Calculated properties

* YTiAu6 (Pmm2): mBEEF density of states N(E) averaged over approximately E$_{F}$ ± 0.2 eV 0.471 states/eV per atom
* MnCu2TeO6 (R3), -0.75% biaxial strain in the (0001) plane: DFT (PBEsol) density of states N(E) averaged over approximately E$_{F}$ ± 0.2 eV 0.629 states/eV per atom, spin polarization near the Fermi level 31.83 %, highest spin moment of any atom 2.802 μB, E$_{strained}$ − E$_{unstrained}$ 2.173 meV/atom, avg. in-plane stress (+ = tension) -1.293 GPa
* Ti$_{2}$ReSSe$_{5}$ (Cm): rev-vdW-DF2 density of states N(E) averaged over approximately E$_{F}$ ± 0.2 eV 0.830 states/eV per atom
* UFeGa$_{5}$ (P4/mmm): AM05 density of states N(E) averaged over approximately E$_{F}$ ± 0.2 eV 0.902 states/eV per atom, spin polarization near the Fermi level 1.43 %, highest spin moment of any atom 1.189 μB
* Pd$_{2}$Si (Fm-3m): HSE06 hybrid DFT density of states N(E) averaged over approximately E$_{F}$ ± 0.2 eV 0.477 states/eV per atom, average v$_{F}$ 7.222 10⁵ m/s
* SrAg$_{6}$Sn$_{2}$ (P4/mmm): WC density of states N(E) averaged over approximately E$_{F}$ ± 0.2 eV 0.299 states/eV per atom
* BaCdAu$_{2}$As$_{2}$ (P-3m1): r2SCAN meta-GGA density of states N(E) averaged over approximately E$_{F}$ ± 0.2 eV 0.247 states/eV per atom
* Pt$_{4}$AuCu$_{5}$ (P4/mmm): r2SCAN meta-GGA density of states N(E) averaged over approximately E$_{F}$ ± 0.2 eV 0.612 states/eV per atom
* Mn$_{2}$FePb$_{3}$ (Cmmm), on the lattice of Mn2FeSn3: DFT (PBEsol) density of states N(E) averaged over approximately E$_{F}$ ± 0.2 eV 0.532 states/eV per atom, spin polarization near the Fermi level -25.28 %, highest spin moment of any atom 2.247 μB, orbital contribution to the magnetic moment of the most magnetic element 0.058 μB
* HfZrNbSb (I4/mmm), on the lattice of ZrTiNbSb: HSE06 hybrid DFT density of states N(E) averaged over approximately E$_{F}$ ± 0.2 eV 0.401 states/eV per atom
* Ru2Al3 (I4/mmm): DFT-LDA density of states N(E) averaged over approximately E$_{F}$ ± 0.2 eV 0.267 states/eV per atom
* AuCo2Sn2 (Pmma): r2SCAN meta-GGA density of states N(E) averaged over approximately E$_{F}$ ± 0.2 eV 0.503 states/eV per atom, spin polarization near the Fermi level -15.32 %, highest spin moment of any atom 1.217 μB
* LiAu$_{5}$ (P2/m), on the lattice of CuAu5: DFT (PBEsol) density of states N(E) averaged over approximately E$_{F}$ ± 0.2 eV 0.262 states/eV per atom
* NbAg$_{3}$ (P4/nmm), -1% uniaxial strain along [001]: r2SCAN-L density of states N(E) averaged over approximately E$_{F}$ ± 0.2 eV 0.453 states/eV per atom
* Ti$_{3}$MoAl$_{2}$ (P4/mmm): HSE06 hybrid DFT density of states N(E) averaged over approximately E$_{F}$ ± 0.2 eV 0.327 states/eV per atom
* ZrCo2Al (Fm-3m), on the lattice of ZrCo2Ga: rev-vdW-DF2+SOC density of states N(E) averaged over approximately E$_{F}$ ± 0.2 eV 0.531 states/eV per atom, highest spin moment of any atom 0.536 μB, max. abs. orbital moment on a single atom 0.016 μB